Task: estimate the DFT (PBEsol) result for Ga₂In₂PAs₃ in R3m, No. 160 (+3% biaxial strain in (101̄0), no Poisson relaxation) (remark: without LO-TO splitting).
Answer: highest zone-center phonon 295 cm⁻¹

Task: estimate the r2SCAN+D3(BJ)-ATM result for silver aluminum disulfide in P4̄m2, No. 115 (at 0.5 GPa) (remark: without LO-TO splitting).
Answer: highest zone-center phonon 477 cm⁻¹